Computed values

UB2O6(001) [No. 15] was studied in r²SCAN+rVV10, where its semilocal ionisation energy equals 8.33 eV and its semilocal electron affinity equals 5.56 eV.
Within r²SCAN, AgPd2Sc3Sm3 [No. 189] (remark: 4f moments left out) is found to have a largest atomic moment of 0.15 μB, a magnetisation of 0.08 T and a size of the spin polarisation at Fermi level of 3 %.
inverse perovskite PbBa3O [No. 221] was studied in r²SCAN+rVV10, where its formation energy equals -1.65 eV/atom.
Within VASP (PBE, half hole), the F–Si(O)(O)–O–Si(NH)–CH3 dimer under +1% strain is found to have a O 1s shift of -0.17 eV and a Si 2p shift of the right atom of 1.37 eV.
Within r²SCAN+rVV10, Ni3GeTe2 [No. 194] is found to have a volume of 18.1 Å³/atom.
PdFe2S6 [No. 14] was studied in r²SCAN+rVV10, where its density equals 5.26 g/cm³, its energy above competing phases equals 76 meV/atom, its cohesive energy equals 4.06 eV/atom and its states at Fermi level equals 0.36 per eV per atom.
CrVO4-type InPO4 [Cmcm] was studied in r²SCAN, where its formation energy equals -2.25 eV/atom.
Within RPBE, Zn2PdMg(112) [No. 139] is found to have an adsorption energy of H by RPBE of 0.03 eV, an adsorption energy of CO by RPBE of -0.45 eV and an adsorption energy of H less that of CO by RPBE of 0.49 eV.